Calculated properties

[r²SCAN] Sc₃Ge₂ (scandium germanide) [No. 148]: product of resistivity and electron mean free path along the least favourable axis = 58.5 ×10⁻¹⁶ Ω m²
[r²SCAN] Ru2HfSb [P4/mmm]: product of resistivity and electron mean free path along the least favourable axis = 36.9 ×10⁻¹⁶ Ω m²
[r²SCAN] Cr-Co-Ni compound Cr₂CoNi₃ [No. 13]: product of resistivity and electron mean free path along the least favourable axis = 24.2 ×10⁻¹⁶ Ω m²
[r²SCAN] Li-Tl compound Li₅Tl₂ [No. 166]: product of resistivity and electron mean free path along the least favourable axis = 13.9 ×10⁻¹⁶ Ω m²